LiAgSbNbO6 (R3) by SevenNet-l3i5+D3(BJ) (machine-learned potential) -> lowest q = 0 optical phonon frequency ν<sub>opt</sub> (minus sign if imaginary) 83.54 cm⁻¹
zinc-blende GeC, +3.6% [111] uniaxial strain, lateral dimensions fixed by r2SCAN -> lowest q = 0 optical phonon frequency ν<sub>opt</sub> (minus sign if imaginary) 617.2 cm⁻¹, average ε<sub>∞</sub> 7.835, static refractive index n(0) averaged over directions 2.799, Δn (n<sub>e</sub> − n<sub>o</sub>) 0.114
wurtzite GaAs, +1.2% biaxial strain parallel to (0001) by GFN1-xTB (tight binding) -> lowest q = 0 optical phonon frequency ν<sub>opt</sub> (minus sign if imaginary) 47.83 cm⁻¹
CoNi<sub>2</sub>Al<sub>2</sub> (#139) by MACE-MPA-0 (machine-learned potential) -> lowest q = 0 optical phonon frequency ν<sub>opt</sub> (minus sign if imaginary) 148.8 cm⁻¹
InSc<sub>3</sub>O<sub>6</sub> (#8) by SevenNet-l3i5 (machine-learned potential) -> lowest q = 0 optical phonon frequency ν<sub>opt</sub> (minus sign if imaginary) 64.94 cm⁻¹
ordered Si<sub>0.375</sub>Ge<sub>0.625</sub> (#215), +0.5% biaxial strain parallel to (001) by GFN1-xTB (tight binding) -> lowest q = 0 optical phonon frequency ν<sub>opt</sub> (minus sign if imaginary) 70.55 cm⁻¹
half-Heusler LuNiBi by r2SCAN -> lowest q = 0 optical phonon frequency ν<sub>opt</sub> (minus sign if imaginary) 132.2 cm⁻¹
ordered In<sub>0.5</sub>Ga<sub>0.5</sub>N (#115), +3% uniaxial deformation along [001] by LDA -> lowest q = 0 optical phonon frequency ν<sub>opt</sub> (minus sign if imaginary) 144.0 cm⁻¹